DFT results

InGaZnO4 (amorphous, low density, 4.75 g/cm³), In atom (bonded to 5 O; 3.77 Å from the defect) at an O vacancy (charge 0; the missing O was bonded to 2 In and 1 Ga; nearest metals In at 1.7 Å, Ga at 1.7 Å, In at 1.8 Å, Zn at 3.4 Å and In at 3.8 Å) by r²SCAN (remark: not checked against measurements; a learned potential made the glass; with the core hole its sign may differ) => ΔE_B(In 1s, initial state) with respect to the pristine-film In average -0.14 eV, initial-state indium 1s core-electron binding energy minus that of the same atom without the defect 0.02 eV
amorphous 2:1:1 indium-gallium-zinc oxide, In atom (bonded to 4 O and 1 H; to 6 O without the defect; 2.10 Å from the defect) at an O vacancy holding one H (charge +1; as H on metal; the missing O was bonded to 2 In and 1 Ga; nearest metals In at 2.1 Å, In at 2.4 Å, Zn at 2.6 Å, Ga at 2.7 Å and Zn at 3.1 Å) by r²SCAN (remark: not checked against measurements; a learned potential made the glass; without the cell's charged background, about 0.2 eV higher per unit of positive charge; with the core hole its sign may differ) => ΔE_B(In 1s, initial state) with respect to the pristine-film In average 0.32 eV, initial-state indium 1s core-electron binding energy minus that of the same atom without the defect 0.20 eV
amorphous 3:1:2 indium-gallium-zinc oxide, In atom (bonded to 5 O; to 6 O without the defect; 2.47 Å from the defect) at an O vacancy holding two H (charge +2; as one H on metal and a hydroxyl; the missing O was bonded to 4 In; nearest metals In at 2.0 Å, In at 2.2 Å, In at 2.3 Å, In at 2.5 Å and Ga at 3.5 Å) by r²SCAN (remark: not checked against measurements; a learned potential made the glass; includes a lasting rearrangement of the glass; without the cell's charged background, about 0.2 eV higher per unit of positive charge; with the core hole its sign may differ) => ΔE_B(In 1s, initial state) with respect to the pristine-film In average 0.61 eV, initial-state indium 1s core-electron binding energy minus that of the same atom without the defect 0.40 eV
amorphous 10:1:1 indium-gallium-zinc oxide, In atom (bonded to 6 O; 3.84 Å from the defect) at an O vacancy (charge 0; the missing O was bonded to 3 In; nearest metals In at 1.3 Å, In at 1.9 Å, In at 2.5 Å, In at 3.6 Å and In at 3.6 Å) by r²SCAN (remark: not checked against measurements; a learned potential made the glass; includes a lasting rearrangement of the glass; with the core hole its sign may differ) => ΔE_B(In 1s, initial state) with respect to the pristine-film In average 0.28 eV, initial-state indium 1s core-electron binding energy minus that of the same atom without the defect 0.16 eV
amorphous In-Ga-Zn oxide (In:Ga:Zn = 4:2:3), In atom (bonded to 6 O; 3.67 Å from the defect) at interstitial H (charge -1; as H on metal; nearest metals Zn at 1.6 Å, In at 2.1 Å, In at 2.9 Å, In at 3.0 Å and In at 3.1 Å) by r²SCAN (remark: not checked against measurements; a learned potential made the glass; usually not the lowest form at this charge; without the cell's charged background, about 0.2 eV higher per unit of positive charge; with the core hole its sign may differ) => ΔE_B(In 1s, initial state) with respect to the pristine-film In average -0.24 eV, initial-state indium 1s core-electron binding energy minus that of the same atom without the defect 0.11 eV
amorphous In-Ga-Zn oxide (In:Ga:Zn = 5:1:3), In atom (bonded to 5 O; 2.81 Å from the defect) at interstitial H (charge -1; as a hydroxyl; nearest metals Ga at 2.4 Å, Ga at 2.6 Å, Zn at 2.6 Å, In at 2.7 Å and In at 2.8 Å) by r²SCAN (remark: not checked against measurements; a learned potential made the glass; it may ionize in a larger cell; metals trap two of the electrons, and in HSE06 such forms are almost never as stable as charge +1; includes a lasting rearrangement of the glass; without the cell's charged background, about 0.2 eV higher per unit of positive charge; with the core hole its sign may differ) => ΔE_B(In 1s, initial state) with respect to the pristine-film In average -0.24 eV, initial-state indium 1s core-electron binding energy minus that of the same atom without the defect -0.01 eV
amorphous indium gallium oxide with an atomic In:Ga ratio of 3:1, In atom (with a share of the trapped electrons; neighbours O at 2.10, 2.14 and 2.19 Å; nearest metal Ga at 2.64 Å; 2.02 Å from the defect) at an O vacancy (charge 0; the missing O was bonded to 1 In and 2 Ga; nearest metals Ga at 2.0 Å, In at 2.0 Å, Ga at 2.7 Å, Ga at 3.2 Å and In at 3.5 Å) by r²SCAN (remark: not checked against measurements; a learned potential made the glass; with the core hole its sign may differ) => ΔE_B(In 1s, initial state) with respect to the pristine-film In average 0.03 eV, initial-state indium 1s core-electron binding energy minus that of the same atom without the defect 0.28 eV
amorphous 4:1:1 indium-gallium-zinc oxide, In atom (bonded to 5 O; 3.31 Å from the defect) at an O vacancy holding one H (charge -1; as H on metal; the missing O was bonded to 3 In and 1 Zn; nearest metals Ga at 1.7 Å, In at 1.7 Å, In at 2.5 Å, In at 2.9 Å and Zn at 3.2 Å) by r²SCAN (remark: not checked against measurements; a learned potential made the glass; metals trap two of the electrons, and in HSE06 such forms are almost never as stable as charge +1; without the cell's charged background, about 0.2 eV higher per unit of positive charge; with the core hole its sign may differ) => ΔE_B(In 1s, initial state) with respect to the pristine-film In average -0.39 eV, initial-state indium 1s core-electron binding energy minus that of the same atom without the defect -0.05 eV
amorphous indium zinc oxide with an atomic In:Zn ratio of 1:1, In atom (bonded to 5 O and 1 H; to 6 O without the defect; 2.33 Å from the defect) at an O vacancy holding two H (charge +2; as one H on metal and a hydroxyl; the missing O was bonded to 4 In; nearest metals In at 1.9 Å, In at 2.2 Å, In at 2.3 Å, In at 2.3 Å and Zn at 3.5 Å) by r²SCAN (remark: not checked against measurements; a learned potential made the glass; without the cell's charged background, about 0.2 eV higher per unit of positive charge; with the core hole its sign may differ) => ΔE_B(In 1s, initial state) with respect to the pristine-film In average 0.46 eV, initial-state indium 1s core-electron binding energy minus that of the same atom without the defect 0.26 eV
am-In2O3, In atom (bonded to 5 O; 2.83 Å from the defect) at an O vacancy (charge +2; the missing O was bonded to 4 In; nearest metals In at 2.5 Å, In at 2.6 Å, In at 2.6 Å, In at 2.8 Å and In at 3.3 Å) by r²SCAN (remark: not checked against measurements; a learned potential made the glass; without the cell's charged background, about 0.2 eV higher per unit of positive charge; with the core hole its sign may differ) => ΔE_B(In 1s, initial state) with respect to the pristine-film In average 0.28 eV, initial-state indium 1s core-electron binding energy minus that of the same atom without the defect 0.07 eV
amorphous 3:1:1 indium-gallium-zinc oxide, In atom (bonded to 6 O; 3.14 Å from the defect) at interstitial H (charge -1; as H on metal; nearest metals In at 1.8 Å, Ga at 1.8 Å, In at 3.1 Å, Ga at 3.1 Å and In at 3.4 Å) by r²SCAN (remark: not checked against measurements; a learned potential made the glass; usually not the lowest form at this charge; without the cell's charged background, about 0.2 eV higher per unit of positive charge; with the core hole its sign may differ) => ΔE_B(In 1s, initial state) with respect to the pristine-film In average -0.13 eV, initial-state indium 1s core-electron binding energy minus that of the same atom without the defect -0.01 eV